Calculated properties

crystal & space group & case & theory & remark & result \\
\hline
bare Pd(111) surface & - & O atom (in C5O5W; bonded to C; O-C 1.14 Å) of reacted W(CO)6 (split into C5O5W (on Pd) and CO (on Pd)), coverage 0.95 per nm² & PBEsol ΔSCF on r²SCAN+rVV10 geometries & its lab check passed, but had no case like this; other products may be lower; a charge-transfer final state, so the main line may lie higher & binding energy of the O 1s photoemission line (zero at the Fermi level, calibrated using one measured line) 532.44 eV \\
the reaction CHCC* → CCC* + H* on Al/Ru-terminated RuAl(110) & - & - & RPBE//rev-vdW-DF2 & - & activation energy from the adsorbed reactant 0.98 eV \\
bare Rh(111) surface & - & O atom (bonded to W, and to Rh of the surface) of intact adsorbed WOCl4, coverage 1.01 per nm² & r²SCAN ΔSCF on r²SCAN+rVV10 geometries & not checked against measurements; partly dissociated, with a bond stretched by over 18%; at best metastable, as a reacted form is lower & BE(O 1s) + Φ(adsorbate-free surface) − BE(O 1s, O bonded to W in WOCl$_{4}$ gas) -3.18 eV; O 1s BE shift, initial-state part (adsorbate-free surface WF added, reference: O bonded to W in gas-phase WOCl$_{4}$) -0.47 eV; O 1s BE shift due to final-state effects, referenced to O bound to W in WOCl$_{4}$ vapor (WF of the adsorbate-free surface added to the BE) -2.71 eV \\
Bi substituting for W in amorphous Ni$_{55}$W$_{45}$ & - & mean over sites & PBEsol on r²SCAN geometries & not checked against measurements; a learned potential made the glass; only 1 site gave a value & site-substitution energy against elemental bulk Bi and W 1.85 eV \\
monoclinic hafnium dioxide & P2$_{1}$/c, #14 & Ti$_{Hf}$–S$_{O}$, charge +1, spin 1/2, on the O site with 3 Hf at a mean 2.08 Å, about C1 symmetry, nucleus: S with 1 O at 2.27 Å, 1 Ti at 2.32 Å and 3 Hf at 2.49 to 2.87 Å, part of the defect and with the most spin & DD-PBE0 on HSE06 geometries & this charge is never the stable one & ³³S nuclear quadrupole coupling constant -31.6 MHz; N↑ − N↓ in the atom's Voronoi cell 0.504 electrons \\
hydroxylated β-Ga2O3(010), with 5.8 terminal OH and 5.8 bridging OH per nm² & - & O atom (in C2H6GaO; bonded to H and Ga, and to Ga of the surface; accepting an H bond from O) of the adsorbed product of the step O-GaEt2* + H2O → O-GaEt(OH)* + C2H6 (earlier: GaEt3 binds at O-H and loses Et as C2H6), coverage 0.73 per nm² & r²SCAN+rVV10 & the product may have lower forms & d(O–H) 0.96 Å; d(O–Ga) 1.92 Å; oxygen–gallium bond distance to the surface 2.09 Å; r(H···A) as hydrogen-bond acceptor from O–H 1.83 Å; z coordinate relative to the highest non-hydrogen atom of the slab without adsorbate -0.4 Å \\
hydroxylated, reconstructed tetragonal SrTiO$_{3}$(001) with a SrO termination, twofold Sr-bridging OH and lattice OH, following replacement of 1.7 OH per nm² by F & - & 1.21 nm² cell & r²SCAN+rVV10 & from a provisional projection & mean ICOHP of the intact Sr–O back bonds before modification, for surface Sr bonded to 1 F of the added atoms -0.72 eV; mean ICOHP of the intact Sr–O back bonds after modification, for surface Sr bonded to 1 added F -0.71 eV \\
SiHCl3 adsorbed on Co/Si-terminated CoSi(100) precovered with 13.7 Si per nm² & - & 1.17 nm² cell & rev-vdW-DF2 & this method missed its lab check on clean surfaces; a pose with a barely broken bond is lower; an adsorbed state may be short-lived; it may split as it lands; it binds differently on the clean surface & coverage-induced change in adsorption energy from the clean surface (positive if weaker) 0.75 eV \\